First-principles data

Within HSE, triclinic Lu₅C₂Cl₉ (space group P-1, no. 2) is found to have a calculated bandgap of 2.9 eV.

pyrochlore Mn₂Lu₂O₇ was studied in HSE, where its calculated bandgap equals 2.8 eV.

Sr10O(PO4)6 (space group P-6) was studied in HSE, where its calculated bandgap equals 4.0 eV.

Within r2SCAN+rVV10, monoclinic Al₃Cu₈ (space group C2/m, no. 12) is found to have a calculated bandgap of 0.0 eV.

In the lab, Cr3B2 (phase not stated) shows a band gap of 0 eV (metallic, no gap). Within r²SCAN, tetragonal Cr₃B₂ (space group P4/mbm, no. 127) (no spin) is found to have a calculated bandgap of 0.0 eV.

Li3GdBr6 (space group C2) was studied in HSE, where its calculated bandgap equals 5.0 eV.

tetragonal CuAg₂PS₄ (space group I-4, no. 82) was studied in r²SCAN, where its calculated bandgap equals 1.5 eV.

LiAlS2 (space group I-42d) was studied in HSE, where its calculated bandgap equals 4.6 eV.